First-principles data

| Formula | Space group | Theory | Remark | Theoretical band gap [eV] |
|---|---|---|---|---|
| Ta7O13N3 | R3m | hybrid DFT (HSE06) | - | 3.58 |
| DyYF6 (dysprosium yttrium fluoride) | P321 | hybrid DFT (HSE06) | 4f levels left out | 10.13 |
| KZnSiO2(BO3) | P212121 | hybrid DFT (HSE06) | - | 5.52 |
| As2O5 | P41212 | DD-RSH-CAM with spin-orbit coupling | - | 5.94 |
| BaSrSi2N4 | Cmc21 | hybrid DFT (HSE06) | - | 4.08 |
| half-Heusler HfRhAs | F-43m | hybrid DFT (HSE06) | - | 0.99 |
| Ti-Ag-Zn-Ga compound Ti3Ag2ZnGa6 | P4/mmm | r2SCAN+rVV10 | - | 0.00 |
| Hf5In2B8 (hafnium indium boride) | P-3m1 | DFT (r2SCAN) | - | 0.00 |